DFT results

Compound & Space group & System & Method & Remark & Result \\
\hline
mono-H-terminated Si(110), one H per top-layer Si & - & etch step (*Si)(*SiH)2SiBr + Br(g) → (*SiH)2SiBr2 + *Si• (Br• breaking the Si-Si back bond), surface unit cell of 1.25 nm² & rev-vdW-DF2//r2SCAN+rVV10 & r2SCAN+rVV10 missed its lab check on barriers; a barrierless path may exist; a lower path may exist; semilocal DFT tends to lower or remove radicals' barriers; the etchant has already bound at the start; the saddle may be that of another motion; without the halogen atom's spin-orbit coupling & transition-state energy relative to the separated reactants -0.53 eV \\
tetragonal (P42/nmc) HfO2 with N on 3.12% of the anion sites and compensating vacancies on 1.56% of the O sites & - & clamped to the polar phase's (001) plane at 0% biaxial strain, in its own lowest orientation, Hf32O61N2 cell & DFT (LDA) & the same calculation in r2SCAN+rVV10 missed its lab check; the tetragonal cell is distorted, and is tetragonal only on average & mean strain-clamped static permittivity, electronic plus ionic 27.8; zero-frequency out-of-plane permittivity, strain-clamped, with in-plane fourfold axis 29.2; lowest principal clamped static permittivity ε^S 20.6; middle eigenvalue of the static dielectric tensor at fixed strain 27.8; largest eigenvalue of the static dielectric tensor at fixed strain 34.9 \\
hydroxylated (0001) surface of α-Al2O3 at a bridging OH coverage of 15.3 nm⁻² & - & band of the Al-O stretch of OH bonded to two Al and Ru (one mode per cell) at the reacting site after the step O-H* + RuCp2 → O-Ru(C5H5)* + CpH, 1.4 nm² supercell & r2SCAN+rVV10 & the product may have lower forms & avg. bond length (stretching bonds) 1.834 angstrom; longitudinal interatomic force constant (Cartesian IFC) of the bond 8.9 eV/Å² \\
cubic ordered In0.25Al0.75As & No. 215 & Zr_{In}, atomically ordered alloy & r2SCAN with HSE06 band edges + a polaron self-interaction correction & less sure for a partly filled d or f shell; this method missed its lab check & E(+/0) - E_VBM 1.42 eV; E_CBM - E(+/0) 0.74 eV \\
GaAlAs2 (P-4m2) with Zn on 3.12% of the Al sites (3.4×10²⁰ cm⁻³) & - & ordered alloy, periodic array of neutral dopants, at the undoped r2SCAN lattice, no spin-orbit coupling & DFT-r2SCAN & not checked against measurements & ΔE_VBM (doped minus undoped, host cores aligned) 0.066 eV; Bloch character retained by the valence band edge 93 %; Zn character at the top of the valence band 1.9 %; doping-induced conduction band edge shift (aligned at the host cores) 0.022 eV; retained spectral weight at the conduction band minimum (CBM) 99 %; Zn character at the bottom of the conduction band 0.1 % \\
the reaction Al(acac)(CH3)* → Al(CH3)* + acac* on Al/Cu-terminated η2-CuAl(001) (axes b < c < a) & - & acac: acetylacetonate & harmonic transition-state theory on r2SCAN+rVV10//rev-vdW-DF2 & the same calculation in rev-vdW-DF2 missed its lab check on barriers & log₁₀ of the forward rate constant k_f (s⁻¹) at 200 °C -5.5; log₁₀ of the forward rate constant k_f (s⁻¹) at 300 °C -1.8; log₁₀ of the forward rate constant k_f (s⁻¹) at 400 °C 0.8; log10(k_rev/s⁻¹) at 300 °C, per site at unit coverages 8.5 \\
bare Ru(0001) surface & - & C atom (bonded to 3 H and N; one of 4 alike) of intact adsorbed W(NtBu)2(NMe2)2, at a coverage of 0.63/nm² & RPBE ΔSCF on r2SCAN+rVV10 geometries & not checked against measurements; partly dissociated, with a bond stretched by over 18%; at best metastable, as a reacted form is lower & core-level C 1s binding-energy shift (relative to C bonded to 3 H and N in gaseous W(NtBu)2(NMe2)2, after adding the adsorbate-free surface's work function) -0.66 eV \\
clean AlN(10-10) & - & ordered monolayer of the sulfonic acid C12H26O3S (R-SO3H → RSO3* + H*, R = dodecyl, H* on a surface anion), molecules packed at 2.59 per nm², 2 to a cell & rev-vdW-DF2 & not checked against measurements & monolayer formation energy per molecule from the uncoated substrate and the vapor (negative values favorable) -5.77 eV; reaction energy per unit area relative to the uncoated surface and gas-phase molecules (negative = favorable) -14.9 eV/nm² \\
beta-Ga2O3 & No. 12 & (Sn_{Ga} + Be_{Ga}) complex, most favourable atomic arrangement for each defect charge & DFT-r2SCAN & not checked against measurements & E(+/0) - E_VBM 0.04 eV; pressure coefficient of ε(+1/0) − E_V -3 meV/GPa; pressure derivative of the (+1/0) level depth below the conduction-band minimum 48 meV/GPa \\
amorphous HfO2 with 6.7 F per nm² & - & surface Hf atom (bonded to 3 O and 3 F, and to C of the adsorbate; 2.7 Å below the adsorbate-free surface's top heavy atom) beside intact adsorbed CO, coverage 0.84 per nm² & HSE06 ΔSCF on r2SCAN+rVV10 geometries & its lab check passed, but had no case like this; one small patch, and a learned potential made the glass; the surface is metastable, as it has a lower form; its calibration, in a metal, may not carry over; less sure for a transition metal in a compound & binding energy E_b of the hafnium 4f7/2 level with respect to the vacuum level of the surface without adsorbates (calibrated to one measured line) 22.71 eV \\
orthorhombic (Pca2_1) Hf0.5Zr0.5O2(001) ferroelectric capacitor with N-terminated TiN(111) electrodes at zero bias & - & 8 cation planes across the film, ordered alloy, misfit taken up by straining the rock-salt TiN, abrupt single-domain approximation, P measured from cubic fluorite, 1/2 O inserted per terminal cation at the top interface, downward polarization & LDA on r2SCAN+rVV10 geometries & not checked against measurements; an electrode reconstructed; an electrode reconstructed in the reference capacitor & top-contact Schottky barrier for electrons minus that of the stoichiometric contact 0.41 eV \\
gas-phase dissociation CoCp(PMe3) → CoCp + PMe3 & - & - & r2SCAN-D4//ωB97X-D3(BJ) & not checked against measurements & BDE(0 K) 2.30 eV \\